DFT results

the gas-phase reaction Ru(allyl)2(CO)2 → Ru(allyl)(CO)2 + allyl was studied in ωB97M(2)//PBE0-D3(BJ) (remark: not checked against measurements; far from the other functionals), where its BDE at 298 K equals 281.6 kJ mol⁻¹. Within ωB97M-V//PBE0-D3(BJ), the gas-phase reaction Ga(vinyl)Cl2 → GaCl2 + vinyl (remark: not checked against measurements) is found to have a BDE at 298 K of 346.3 kJ mol⁻¹, a ΔG (298 K, 1 bar) of 295 kJ mol⁻¹, a ΔG (500 K, 1 bar) of 258 kJ mol⁻¹ and a ΔG (700 K, 1 bar) of 223 kJ mol⁻¹. the gas-phase reaction Ti(NMe2)3(OiPr) → Ti(NMe2)3 + OiPr was studied in PBE0-D3(BJ) (remark: not checked against measurements), where its BDE at 298 K equals 427.4 kJ mol⁻¹ and its entropy change of the reaction at 298 K and 1 bar equals 178 J/(mol K). the gas-phase reaction Cu(nacnac)(SMe2) → Cu(nacnac) + Me2S (nacnac: N,N'-dimethyl-2,4-pentanediiminato) was studied in r²SCAN-D4//PBE0-D3(BJ) (remark: this method missed its lab check), where its BDE at 298 K equals 111.3 kJ mol⁻¹. the gas-phase reaction ReCp(CO)2(py) → ReCp(CO)2 + pyridine (py: pyridine) was studied in CCSD(T)//PBE0-D3(BJ) (remark: not checked against measurements), where its BDE at 298 K equals 191.1 kJ mol⁻¹. Within ωB97M(2)//PBE0-D3(BJ), the gas-phase reaction InF3(PMe3) → InF3 + PMe3 (remark: this method missed its lab check) is found to have a BDE at 298 K of 153.9 kJ mol⁻¹. Within PBE0-D3(BJ), the gas-phase reaction LaCp2Me → LaCp2 + Me (remark: not checked against measurements) is found to have a BDE at 298 K of 252.8 kJ mol⁻¹ and an entropy change of the reaction at 298 K and 1 bar of 122 J/(mol K). the gas-phase reaction HfH → Hf + H was studied in ωB97M(2)//PBE0-D3(BJ) (remark: not checked against measurements; spin-orbit coupling is treated only roughly), where its BDE at 298 K equals 242.1 kJ mol⁻¹. the gas-phase reaction MoCl4(NMe2) → MoCl4 + NMe2 was studied in ωB97M-V//PBE0-D3(BJ) (remark: not checked against measurements; unsure, as CCSD(T) disagrees), where its BDE at 298 K equals 158.4 kJ mol⁻¹, its ΔG (298 K, 1 bar) equals 109 kJ mol⁻¹, its ΔG (500 K, 1 bar) equals 75 kJ mol⁻¹ and its ΔG (700 K, 1 bar) equals 41 kJ mol⁻¹. Within ωB97M(2)//PBE0-D3(BJ), the gas-phase reaction CuCl(PH3) → CuCl + PH3 (remark: this method missed its lab check) is found to have a BDE at 298 K of 189.9 kJ mol⁻¹. the gas-phase reaction AuMe(PEt3) → AuMe + PEt3 was studied in ωB97M(2)//PBE0-D3(BJ) (remark: this method missed its lab check), where its BDE at 298 K equals 207.5 kJ mol⁻¹. Within r²SCAN-D4//PBE0-D3(BJ), the gas-phase reaction Si(NMe2)3(acac) → Si(NMe2)2(acac) + NMe2 (acac: acetylacetonato) (remark: not checked against measurements) is found to have a BDE at 298 K of 168.5 kJ mol⁻¹. the gas-phase reaction TiCl3(dmae) → TiCl3 + dmae (dmae: 2-dimethylaminoethoxo) was studied in ωB97M(2)//PBE0-D3(BJ) (remark: not checked against measurements), where its BDE at 298 K equals 447.0 kJ mol⁻¹. the gas-phase reaction Ag(thd) → Ag + thd (thd: 2,2,6,6-tetramethyl-3,5-heptanedionato) was studied in ωB97M(2)//PBE0-D3(BJ) (remark: not checked against measurements), where its BDE at 298 K equals 246.7 kJ mol⁻¹. Within ωB97M(2)//PBE0-D3(BJ), the gas-phase reaction Ga(nacnac) → Ga + nacnac (nacnac: N,N'-dimethyl-2,4-pentanediiminato) (remark: not checked against measurements) is found to have a BDE at 298 K of 400.2 kJ mol⁻¹. Within ωB97M-V//PBE0-D3(BJ), the gas-phase reaction NbF5(py) → NbF5 + pyridine (py: pyridine) (remark: not checked against measurements) is found to have a BDE at 298 K of 127.2 kJ mol⁻¹, a ΔG (298 K, 1 bar) of 78 kJ mol⁻¹, a ΔG (500 K, 1 bar) of 44 kJ mol⁻¹ and a ΔG (700 K, 1 bar) of 10 kJ mol⁻¹. Within r²SCAN-D4//PBE0-D3(BJ), the gas-phase reaction Y(NEtMe)3 → Y(NEtMe)2 + NEtMe (remark: not checked against measurements) is found to have a BDE at 298 K of 326.5 kJ mol⁻¹. Within r²SCAN-D4//PBE0-D3(BJ), the gas-phase reaction SnCl2(OiPr)2 → SnCl(OiPr)2 + Cl is found to have a BDE at 298 K of 351.5 kJ mol⁻¹. the gas-phase reaction SiH3(OtBu) → SiH2(OtBu) + H was studied in ωB97M-V//PBE0-D3(BJ), where its BDE at 298 K equals 388.6 kJ mol⁻¹, its ΔG (298 K, 1 bar) equals 353 kJ mol⁻¹, its ΔG (500 K, 1 bar) equals 328 kJ mol⁻¹ and its ΔG (700 K, 1 bar) equals 302 kJ mol⁻¹. Within ωB97M(2)//PBE0-D3(BJ), the gas-phase reaction LaPh3 → LaPh2 + Ph (remark: not checked against measurements) is found to have a BDE at 298 K of 324.4 kJ mol⁻¹. the gas-phase reaction GaH3(NMe3) → GaH3 + NMe3 was studied in ωB97M-V//PBE0-D3(BJ) (remark: this method missed its lab check), where its BDE at 298 K equals 104.6 kJ mol⁻¹, its ΔG (298 K, 1 bar) equals 60 kJ mol⁻¹, its ΔG (500 K, 1 bar) equals 30 kJ mol⁻¹ and its ΔG (700 K, 1 bar) equals 1 kJ mol⁻¹. Within CCSD(T)//PBE0-D3(BJ), the gas-phase reaction Hf(OMe)4(NCMe) → Hf(OMe)4 + MeCN (NCMe: acetonitrile) (remark: not checked against measurements) is found to have a BDE at 298 K of 26.3 kJ mol⁻¹. Within ωB97M-V//PBE0-D3(BJ), the gas-phase reaction TaCl(NH2)4 → Ta(NH2)4 + Cl is found to have a BDE at 298 K of 426.5 kJ mol⁻¹, a ΔG (298 K, 1 bar) of 385 kJ mol⁻¹, a ΔG (500 K, 1 bar) of 357 kJ mol⁻¹ and a ΔG (700 K, 1 bar) of 329 kJ mol⁻¹. Within PBE0-D3(BJ), the gas-phase reaction SiEt(OMe)3 → Si(OMe)3 + Et is found to have a BDE at 298 K of 371.1 kJ mol⁻¹ and an entropy change of the reaction at 298 K and 1 bar of 192 J/(mol K). Within r²SCAN-D4//PBE0-D3(BJ), the gas-phase reaction ZnMe(acac) → ZnMe + acac (acac: acetylacetonato) (remark: not checked against measurements) is found to have a BDE at 298 K of 400.1 kJ mol⁻¹. Within ωB97M(2)//PBE0-D3(BJ), the gas-phase reaction V(SH)4 → V(SH)3 + SH (remark: not checked against measurements) is found to have a BDE at 298 K of 288.5 kJ mol⁻¹. the gas-phase reaction Si3H8 → SiH2(SiH3) + SiH3 was studied in r²SCAN-D4//PBE0-D3(BJ), where its BDE at 298 K equals 290.9 kJ mol⁻¹. Within PBE0-D3(BJ), the gas-phase reaction SnCl4(C2H4) → SnCl4 + C2H4 (remark: not checked against measurements; a ligand is only loosely held) is found to have a BDE at 298 K of 10.1 kJ mol⁻¹ and an entropy change of the reaction at 298 K and 1 bar of 106 J/(mol K). Within ωB97M(2)//PBE0-D3(BJ), the gas-phase reaction SnCl3(NEtMe) → SnCl2(NEtMe) + Cl is found to have a BDE at 298 K of 332.8 kJ mol⁻¹. the gas-phase reaction Ru(chd)(CO)3 → Ru(CO)3 + chd (chd: 1,3-cyclohexadiene) was studied in r²SCAN-D4//PBE0-D3(BJ) (remark: not checked against measurements), where its BDE at 298 K equals 269.3 kJ mol⁻¹. the gas-phase reaction BMe2(OMe) → BMe2 + OMe was studied in ωB97M-V//PBE0-D3(BJ) (remark: not checked against measurements), where its BDE at 298 K equals 570.2 kJ mol⁻¹, its ΔG (298 K, 1 bar) equals 517 kJ mol⁻¹, its ΔG (500 K, 1 bar) equals 480 kJ mol⁻¹ and its ΔG (700 K, 1 bar) equals 443 kJ mol⁻¹. Within CCSD(T)//PBE0-D3(BJ), the gas-phase reaction GaMe2(NHiPr) → GaMe2 + NHiPr (remark: not checked against measurements) is found to have a BDE at 298 K of 375.4 kJ mol⁻¹.